DFT results

compound & symmetry & method & formation energy from the elements [eV atom⁻¹] \\
\hline
La2O7W & P3, no. 143 & r2SCAN+rVV10 & -2.94 \\
CsNdHgTe3 & Cmcm & r2SCAN+rVV10 & -1.21 \\
AuGe2RhS6 & C2/c, no. 15 & r2SCAN+rVV10 & -0.24 \\
ordered GaAs0.6P0.4 & C2, no. 5 & HSE & -0.47 \\
MgSb5 & C2/m & r2SCAN+rVV10 & -0.11 \\
BLa2N3Zn2 & Immm, no. 71 & r²SCAN & -0.95 \\
CuFFeO2 & P4/nmm, no. 129 & r2SCAN+U & -1.47 \\
FMg2Se4V & P2_1, no. 4 & r2SCAN+rVV10 & -1.52 \\